Crystal  Space group  Functional  Spontaneous magnetization [T]  P(E_F) [%]
ordered V3Sn0.5Ge0.5  Amm2  DFT (r2SCAN)  0.20  52